Calculated properties

Task: estimate the PET-OMat-S (machine-learned potential) result for Ca2Ag2CTe in #187.
Answer: min. optical phonon freq. at Γ (imag. as negative) -84.84 cm^-1

Task: estimate the PBE0@PBE result for zincblende GaAs.
Answer: calculated lowest direct bandgap 1.424 eV
Experiment gives it a band gap of 1.42 eV (300 K, bulk).